Computed values

1. rhombohedral rubidium potassium copper phosphide Rb3K2CuP2 in R-3m: GAM G_VRH 7.86 GPa, Hill-averaged Young's modulus 20.41 GPa, C11 30.40 GPa, C12 13.36 GPa, C13 5.73 GPa, C33 41.20 GPa
2. monoclinic Au2In3SbP4 in Cm: MACE-MPA-0 (machine-learned potential) G_VRH 19.38 GPa, Hill-averaged Young's modulus 52.76 GPa, max. Γ phonon freq. (computed cell) 225.3 cm⁻¹, Poisson's ratio (Hill) 0.361, longitudinal sound speed in the polycrystalline material 3.391 km s⁻¹, transverse elastic wave velocity in the polycrystal 1.582 km s⁻¹
3. tetragonal ordered Ba2.5Ca0.5Mg2 in P4/mmm: MACE-MPA-0 (machine-learned potential) G_VRH 11.68 GPa, Hill-averaged Young's modulus 28.35 GPa, C11 25.56 GPa, C12 11.16 GPa, C13 12.48 GPa, C33 25.30 GPa
4. wolframite-type magnesium molybdate: SevenNet-0 (machine-learned potential) G_VRH 39.79 GPa, Hill-averaged Young's modulus 107.5 GPa, Poisson's ratio (Hill) 0.350
5. PtZn7 in Fm-3m: PET-OMAD-S (machine-learned potential) G_VRH 23.36 GPa, Hill-averaged Young's modulus 65.49 GPa, C11 128.9 GPa, C12 101.8 GPa, C44 33.62 GPa, Poisson's ratio (Hill) 0.402
6. Rb4STe in R-3m: r2SCAN meta-GGA G_VRH 5.94 GPa, Hill-averaged Young's modulus 15.69 GPa, C11 21.46 GPa, C12 10.90 GPa, C13 11.08 GPa, C33 23.17 GPa
7. orthorhombic Al2Ga2ZnMgO8 in Imm2: DFT (PBEsol) G_VRH 90.40 GPa, Hill-averaged Young's modulus 234.0 GPa, max. Γ phonon freq. (computed cell) 712.7 cm⁻¹, formation energy referenced to the Imma phases of MgGaAlO4 and ZnGaAlO4 -1.786 meV/atom, Poisson's ratio (Hill) 0.294, longitudinal sound speed in the polycrystalline material 7.957 km s⁻¹
8. Lu2Cu2O5 in C2/m: MACE-MPA-0 (machine-learned potential) G_VRH 52.24 GPa, Hill-averaged Young's modulus 140.0 GPa, max. Γ phonon freq. (computed cell) 587.4 cm⁻¹, Poisson's ratio (Hill) 0.340, longitudinal sound speed in the polycrystalline material 4.984 km s⁻¹, transverse elastic wave velocity in the polycrystal 2.453 km s⁻¹
9. tetragonal Ca4Mg intermetallic in P-42_1c: SevenNet-l3i5 (machine-learned potential) G_VRH 10.47 GPa, Hill-averaged Young's modulus 25.81 GPa, C11 29.59 GPa, C12 7.45 GPa, C13 10.11 GPa, C33 30.53 GPa
10. monoclinic strontium pyroniobate (Sr2Nb2O7) in C2/m: SevenNet-0 (machine-learned potential) G_VRH 21.60 GPa, Hill-averaged Young's modulus 58.95 GPa, Poisson's ratio (Hill) 0.364, longitudinal sound speed in the polycrystalline material 5.120 km s⁻¹, transverse elastic wave velocity in the polycrystal 2.365 km s⁻¹, Debye temperature from elastic constants 300.0 K
11. monoclinic scandium gallium aluminum nitride Sc2Ga3AlN6 in C2/m: MACE-MPA-0 (machine-learned potential) G_VRH 86.65 GPa, Hill-averaged Young's modulus 228.6 GPa, Poisson's ratio (Hill) 0.319, longitudinal sound speed in the polycrystalline material 7.617 km s⁻¹, transverse elastic wave velocity in the polycrystal 3.928 km s⁻¹, Debye temperature from elastic constants 605.7 K
12. CaZrP2 in R3m: PET-OMAD-S (machine-learned potential) G_VRH 38.10 GPa, Hill-averaged Young's modulus 98.94 GPa, C11 121.4 GPa, C12 54.72 GPa, C13 58.21 GPa, C33 157.2 GPa
13. tetragonal W8Ru intermetallic in I4/mmm: PET-MAD-S 1.6 (machine-learned potential) G_VRH 128.1 GPa, Hill-averaged Young's modulus 327.7 GPa, C11 424.6 GPa, C12 161.5 GPa, C13 157.9 GPa, C33 426.2 GPa
14. orthorhombic MgPbGeSnSe4 in Imma: PET-OMat-S (machine-learned potential) G_VRH 26.60 GPa, Hill-averaged Young's modulus 67.94 GPa, max. Γ phonon freq. (computed cell) 188.5 cm⁻¹, Poisson's ratio (Hill) 0.277, longitudinal sound speed in the polycrystalline material 3.808 km s⁻¹, transverse elastic wave velocity in the polycrystal 2.114 km s⁻¹
15. monoclinic lutetium scandium indium nitride Lu2Sc2InN5 in C2: MACE-MPA-0 (machine-learned potential) G_VRH 139.8 GPa, Hill-averaged Young's modulus 336.5 GPa, max. Γ phonon freq. (computed cell) 620.5 cm⁻¹, Poisson's ratio (Hill) 0.203, longitudinal sound speed in the polycrystalline material 6.703 km s⁻¹, transverse elastic wave velocity in the polycrystal 4.092 km s⁻¹
16. orthorhombic Co4Mg2AsP3 in Amm2: MACE-MPA-0 (machine-learned potential) G_VRH 36.79 GPa, Hill-averaged Young's modulus 100.8 GPa, max. Γ phonon freq. (computed cell) 426.0 cm⁻¹, formation energy referenced to the I4/mmm phases of MgCo2P2 and MgCo2As2 9.506 meV/atom, Poisson's ratio (Hill) 0.369, longitudinal sound speed in the polycrystalline material 5.615 km s⁻¹